Computed values

AlAs (F-43m) with Se replacing 1.56% of the As atoms (3.4×10²⁰ cm⁻³), neutral dopants in a periodic supercell, undoped r2SCAN lattice parameters, without SOC by TASK on r2SCAN geometries (remark: not checked against measurements) -> Fermi level above the conduction band edge (undoped host with as many electrons in jellium) 0.233 eV
2H-phase MoSe2 (P63/mmc) with 4.17% Re-for-Mo substitution (dopant concentration 6.7×10²⁰ cm⁻³), periodically doped bulk layered solid, neutral dopants, cell held at the pristine r2SCAN+rVV10 size and shape, no spin-orbit interaction by LAK on r2SCAN+rVV10 geometries (remark: not checked against measurements; the sampled k-points may miss some valleys) -> Fermi level above the conduction band edge (undoped host with as many electrons in jellium) 0.131 eV
MgZnO2 (Pmc21) with Nb on 3.12% of the Zn sites (6.6×10²⁰ cm⁻³), ordered alloy, periodic array of neutral dopants, at the undoped r2SCAN lattice, no spin-orbit coupling by r²SCAN (remark: not checked against measurements) -> Fermi level above the conduction band edge 0.733 eV
InGaZnO4 (R3m) with W on 6.25% of the Zn sites (7.7×10²⁰ cm⁻³), crystal with Ga and Zn in separate layers, periodic array of neutral dopants, at the undoped r2SCAN lattice, site symmetry 3m, no spin-orbit coupling by LAK on r2SCAN geometries (remark: not checked against measurements) -> Fermi level above the conduction band edge 1.372 eV
wurtzite CdSe (P63mc) with Cl on 2.78% of the Se sites (4.9×10²⁰ cm⁻³), periodic array of neutral dopants, at the undoped r2SCAN+rVV10 lattice, no spin-orbit coupling by HSE06 on r2SCAN geometries (remark: not checked against measurements) -> Fermi level above the conduction band edge (undoped host with as many electrons in jellium) 1.124 eV
AlAs (F-43m) with S replacing 3.12% of the As atoms (6.8×10²⁰ cm⁻³), neutral dopants in a periodic supercell, undoped r2SCAN lattice parameters, without SOC by r²SCAN (remark: not checked against measurements) -> Fermi level above the conduction band edge (undoped host with as many electrons in jellium) 0.330 eV
BAs (F-43m) with Se on 6.25% of the As sites (2.3×10²¹ cm⁻³), periodic array of neutral dopants, at the undoped r2SCAN lattice, no spin-orbit coupling by HSE06 on r2SCAN geometries (remark: not checked against measurements) -> Fermi level above the conduction band edge (undoped host with as many electrons in jellium) 0.459 eV